Cd3Ga2GeO8 (Cm), neutral Cd vacancy (site 2 of 3), 28-atom cell, from the pure elements
functional: r2SCAN+D3(BJ)-ATM
remark: doubtful: it includes the strain energy of another functional's geometry
formation energy E$_f$: 4.3 eV